zincblende ZnS [F-43m, No. 216], Sn substitutional on Zn (Sn_Zn), charge 0, atom: Zn with 4 S at 2.33 to 2.34 Å, 4.1 Å from the defect by r²SCAN ΔSCF (remark: such values missed their lab check, which had only other elements) → Zn 2p core-level shift relative to the perfect crystal 0.05 eV, initial-state term of ΔEB(Zn 2p) (defective minus perfect crystal) 0.06 eV, ΔEB(Zn 2p) due to final-state effects (vs. the pristine host) -0.01 eV
amorphous indium gallium zinc oxide with an atomic ratio of In:Ga:Zn = 1:2:1, nearest metal to an H on metal at an O vacancy holding two H (charge 0) by LAK ΔSCF on r²SCAN geometries (remark: not checked against measurements; a learned potential made the glass; some sites include a lasting rearrangement of the glass) → average Zn 2p binding energy shift for 4 sites occupied by Zn, with respect to the Zn average in the defect-free film 0.11 eV, ΔEB(Zn 2p) relative to the Zn average in the defect-free film (minimum of 4 Zn sites) -0.44 eV, Zn 2p core-level binding energy shift relative to the Zn average in the defect-free film (maximum over 4 sites where the atom is Zn) 0.50 eV, 1-sigma scatter of the Zn 2p core-electron binding energy shift (ΔCEBE) across 4 sites where the atom concerned is zinc 0.46 eV